Compound; Symmetry; Case; Theory; Remark; Result
SnSi7C3Ge5; R3m; -; PET-MAD-S 1.6 (machine-learned potential); -; volume per atom 17.7 Å³ per atom
Na4CuCl5; R3m; -; DFT (PBEsol); -; average electron effective mass 0.47 m_0
Ru3Co4Sn2; P-3m1; -; OFR2; not the ground state; magnetic moment per atom 0.45 μ_B/atom
Hf3TaFe4; P4/mmm; -; WC; -; formation energy per atom -0.31 eV atom⁻¹
SrTa4O11; P6322; -; HSE06 hybrid DFT; -; calculated direct band gap 5.197 eV
Gd2BiO2; I4/mmm; +1% (001) biaxial strain; HSE06 hybrid DFT; -; magnetic moment per atom 2.80 μ_B/atom
CsIBr6; P-1; started as P1; DFT (PBEsol); -; formation energy per atom -0.74 eV atom⁻¹
NaFeO3; R-3; -; MACE-MPA-0+D3(BJ) (machine-learned potential); -; volume per atom 11.7 Å³ per atom